Computed values

crystal	case	theory	remark	apparent activation energy relative to the gas-phase reactant [eV]
the reaction Cu(acac)2* → Cu(acac)* + acac* on Al-terminated θ-CuAl2(001) precovered with 21.9 Cu per nm²	1.83 nm² cell, acac: acetylacetonate	optB88-vdW//rev-vdW-DF2	the same calculation in rev-vdW-DF2 missed its lab check on clean surfaces' barriers; the barrier may be far too high, as the path may not begin at the reactant's lowest pose; the surface itself rearranges; counts from the reactant's rearranged layer; the layer is metastable	-3.32